- Ga-Zn-O in the amorphous phase (Ga:Zn at. ratio 1:2), O atom (bonded to 3 Ga; 3.47 Å from the defect) at an O vacancy (charge +2; the missing O was bonded to 1 Ga and 2 Zn; nearest metals Zn at 1.7 Å, Ga at 2.6 Å, Zn at 3.1 Å, Zn at 3.2 Å and Ga at 3.3 Å): LAK on r2SCAN geometries (remark: such values missed their lab check; a learned potential made the glass) ¹⁷O quadrupolar coupling constant C_Q 5.41 MHz
- beta-Ga2O3 (C2/m), Mo-for-Ga substitution, on the Ga site with 6 O neighbours at a mean 2.00 Å, net spin 1 μB at charge +2 and 2 μB at charge +1: r2SCAN (remark: the host also self-traps holes; such barriers missed their lab check, and real ones can be far lower) hole capture barrier Eb (classical, CCD, initial charge state q = +1) 0.08 eV, Marcus barrier height for hole trapping at the defect with charge +1 0.07 eV
- HfSi(210) surface reaction SiClF* → SiF* + Cl* (Si-terminated slab, cell edges b < c < a): RPBE//rev-vdW-DF2 (remark: not checked against measurements) reaction energy with each species adsorbed separately -0.02 eV
- hydroxyl-covered monoclinic ZrO2(-111) with a bridging OH density of 4.5 × 10¹⁴ cm⁻², Al atom (bonded to O and 2 C, and to O of the surface) of intact adsorbed AlMe2(OiPr), coverage 0.75 per nm²: HSE06 ΔSCF on r2SCAN+rVV10 geometries (remark: its lab check passed, but had no case like this; its calibration, in a metal, may not carry over; a bond of the surface opens) Al 2p3/2 core ionization energy (relative to the vacuum level of the surface with no adsorbate, calibrated using one experimental peak) 77.80 eV
- hexagonal Ti2AlN (P6_3/mmc), interstitial B (B_i) diffusion, in the slowest direction, along [001]: RPBE + harmonic transition-state theory on rescaled r2SCAN geometries and vibrations (remark: not checked against measurements) log₁₀[D(100 °C)/(m² s⁻¹)] -66.6, log₁₀[D(400 °C)/(m² s⁻¹)] -39.3, log₁₀[D(800 °C)/(m² s⁻¹)] -26.7, diffusion activation energy Q (from the slope of the Arrhenius plot at 400 °C) 4.52 eV, log₁₀ of the diffusivity prefactor in m²/s at 400 °C -5.5
- oxygen vacancy in amorphous In–Ga–Sn–O (In:Ga:Sn = 1:1:1): DD-PBE0 (remark: a learned potential made the glass; not checked against measurements) inter-site standard deviation of the lowest single-step vacancy migration energy, charge +2 0.39 eV
- unpassivated (001) face of β-Mo2N, ordered monolayer of the amine C6H7N (R-NH2 → RNH2*, R = phenyl), 3.69 molecules per nm², 2 per cell: rev-vdW-DF2 (remark: not checked against measurements; r2SCAN+rVV10's magnetism here may be an artefact) WF of the uncoated surface 4.14 eV
- layer of Si adatoms on the (100) surface of Ir, 1.19 nm² cell: RPBE//rev-vdW-DF2 E_form per adsorbate (mean, 0.8 nm⁻², reference states SiH4(g), H2(g)) -2.11 eV, E_form per adsorbate (mean, 2.5 nm⁻², reference states SiH4(g), H2(g)) -2.12 eV, E_form per adsorbate (mean, 5.0 nm⁻², reference states SiH4(g), H2(g)) -2.00 eV, E_form per adsorbate (mean, 6.7 nm⁻², reference states SiH4(g), H2(g)) -1.93 eV, E_form per adsorbate (mean, 10.1 nm⁻², reference states SiH4(g), H2(g)) -1.31 eV, E_form per adsorbate (mean, 16.8 nm⁻², reference states SiH4(g), H2(g)) -0.78 eV
- Re_6 cluster on the clean m-HfO2(-111) surface, lowest form found, unreacted with the surface: HSE06+D3(BJ)//r2SCAN+rVV10 (remark: the same calculation in r2SCAN+rVV10 missed its lab check; rests on an intact structure that is metastable against reacting with the surface) binding energy per atom relative to isolated adatoms (positive = bound) 2.92 eV, E_4 + E_2 − EN (adsorbed clusters, N the total number of atoms) 4.15 eV
- alpha-quartz SiO2 (P3221), Al on Si's site next to Sn on Si's site, charge 0, spin 1/2, about C1 symmetry, nucleus: Si with 4 O at 1.59 to 1.62 Å, 3.34 Å from the atom with the most spin: HSE06 (remark: HSE06, which gave the structure, may spread the hole too far; the isotropic part lacks core polarization) ²⁹Si principal hyperfine coupling constant (smallest in magnitude) 0.62 MHz, ²⁹Si hyperfine parameter A2 (principal values ordered by magnitude) 1.71 MHz, ²⁹Si A-tensor eigenvalue of greatest magnitude 1.82 MHz
- reaction chd* → cyclo[CH2CHCHCHCHCH]* + H* on Rh(111) precovered with 2.5 Me-amd per nm², 1.57 nm² cell, Me-amd: N,N'-dimethylacetamidinate, chd: 1,3-cyclohexadiene: optB88-vdW//rev-vdW-DF2 (remark: the same calculation in rev-vdW-DF2 missed its lab check on clean surfaces' barriers; any barrier to entering the layer is left out) transition-state energy relative to the gas-phase reactant -1.22 eV
- amorphous SiOCN with 11% H (modelled as Si40O40N18C10H14), reaction Si-N + HBr → Si-Br + H-N of one molecule with one Si-N bond, at one 1.73 Å bond picked as typical, with the attacked Si bonded to 3 O and 1 N, and the leaving N to 3 Si at angles of 115° and 122° to the bond: rev-vdW-DF2 on r2SCAN+rVV10 geometries (remark: the same calculation in r2SCAN+rVV10 missed its lab check on reaction energies; the glass is a bond-switching model) reaction energy relative to the gas-phase molecule and the pristine glass (negative = exothermic) 0.60 eV
- LaAlO3 glass, one Ne atom, at one cell's bottleneck, in a ring of 1 Al, 3 La and 4 O atoms, centred 1.68 Å from the nearest atom of the undisturbed glass, closest contact Ne to O 2.40 Å, at the transition state: r2SCAN+rVV10 (remark: a learned potential made the glass; bonds of the glass change) highest harmonic frequency of the guest (host atoms fixed) 350 1/cm, rigid-host harmonic frequency ω of guest mode 2 (in descending order of frequency) 190 1/cm
- In-Zn-O in the amorphous phase (In:Zn at. ratio 2:1), In atom (with a share of the trapped electrons; neighbours O at 2.11, 2.17, 2.20, 2.27 and 2.34 Å; nearest metal In at 2.87 Å; 2.09 Å from the defect) at an O vacancy (charge 0; the missing O was bonded to 3 In; nearest metals In at 1.7 Å, In at 2.1 Å, In at 3.4 Å, In at 3.6 Å and In at 3.8 Å): r2SCAN (remark: not checked against measurements; a learned potential made the glass; it may ionize in a larger cell; with the core hole its sign may differ) initial-state contribution to the In 1s binding energy shift from the average over In atoms in the defect-free film -0.07 eV, ΔEB(In 1s, initial state) with respect to the same site in the defect-free cell 0.24 eV
- a-InGaZnO (In:Ga:Zn = 2:3:1), O atom (bonded to 2 In and 2 Ga at 1.96 to 2.35 Å), defect-free, quenched sample 3: r2SCAN (remark: such values missed their lab check; a learned potential made the glass) ¹⁷O quadrupolar coupling constant C_Q -3.80 MHz, quadrupole asymmetry parameter η 0.25
- cubic BaZrO3 (Pm-3m), cubic perovskite structure: r2SCAN q_Bader(Ba), 12-fold O-coordinated site 1.58 e, q_Bader(O), 2-fold Zr-coordinated site -1.41 e, q_Bader(Zr), 6-fold O-coordinated site 2.64 e
- initial complex of MoH2(O)Cl2 with AlH3 on the gas-phase ligand-exchange pathway to MoH3(O)Cl + AlH2Cl, singlet: r2SCAN-D4//ωB97X-D3(BJ) (remark: not checked against measurements) ΔH_298 with respect to the isolated reactants -120.9 kJ mol⁻¹
- the gas-phase protolysis B(CH3)3 + HI → BI(CH3)2 + CH4: ωB97X-D3(BJ) length of the new boron–iodine bond in the first reaction product 2.15 Å, B–I Mayer bond order in the first product (new bond) 1.26, net atomic charge of B in the first product by Hirshfeld partitioning 0.16 e, d(H–C) of the new bond in the second product 1.10 Å, Mayer bond order between the newly bonded H and C atoms in the second product 1.00
- cuprite (Cu2O), Zn-for-Cu substitution next to a H interstitial defect, in its lowest form at each charge: DD-r2SCAN (remark: the supercell may bias an open shell's anisotropy; not checked against measurements) (dE_f/dε_∥)_min over orientations, (001) biaxial strain, tension positive, q = -1, EF = E_VBM -31 meV/%, maximum dE_f/dε over defect orientations for biaxial tensile strain in the (001) plane, q = -1, EF at the VBM 33 meV/%, dE_f/dε for uniaxial stress ∥ [110] (ε > 0 in tension, q = -1, EF = E_VBM, min. over orientations) -27 meV/%, maximum strain derivative of the defect formation energy over orientations, uniaxial tension along [110], charge state -1, Fermi level at the VBM 33 meV/%
- single Pb atom on freestanding 1T-TiS2 monolayer with two S vacancies at nearest sites on opposite faces: RPBE on r2SCAN+rVV10 geometries (remark: not checked against measurements; the empty opening is metastable) energy barrier for passing through the monolayer from the landing site 1.58 eV
- the aqueous cleavage of the Si-O bond of Si(CH3)2-O in the ring Si(CH3)2O(SiH2O) (a cluster model of a low-k organosilicate) by HF with H3O⁺, 3 further explicit waters, etchant at 1 mol/L, its parts already together, associative path: ωB97M-V/C-PCM//B3LYP-D4 (remark: this method missed its lab check) free energy of activation ΔG_act (25 °C, max. rise from reactants or any prior minimum) 56.5 kJ mol⁻¹, decadic logarithm of the Eyring–Polanyi rate per bond in s⁻¹ at 25 °C with the pre-formed etchant complex at 1 mol dm⁻³ 2.9
- (0001)-oriented α-Al2O3 with its surface hydroxylated to 15.3 bridging OH per nm², Al atom (in C4H10AlO3; bonded to 2 C and O, and to 2 O of the surface) of the adsorbed product of the step O-AlEt2* + O3 → O-AlEt(CH2CH2-OOOH)* (earlier: AlEt3 monomer binds at O-H and loses Et as C2H6), coverage 0.73 per nm²: PBEsol ΔSCF on r2SCAN+rVV10 geometries (remark: not checked against measurements; the product may have lower forms) ΔEB(Al 2p3/2) vs. gas-phase Al(C2H5)3 (Al bonded to 3 C) -1.81 eV
- the gas-phase abstraction IrH(PF3)4 + Cl → Ir(PF3)4 + HCl: r2SCAN-D4//ωB97X-D3(BJ) (remark: the same calculation in ωB97M-V missed its lab check on activation energies; strong spin-orbit coupling is left out) Δ‡H at 298 K (doublet PES, referenced to separated reactants) -69.7 kJ mol⁻¹
- TiCpCl3 adsorbed on Si-terminated C54-TiSi2(111) precovered with 8.8 Si per nm², 1.36 nm² cell: r2SCAN+rVV10//rev-vdW-DF2 (remark: the same calculation in rev-vdW-DF2 missed its lab check on clean surfaces) chemisorption or physisorption energy (negative if bound) -0.59 eV, weakening of adsorption relative to the clean surface (positive if weaker) 0.00 eV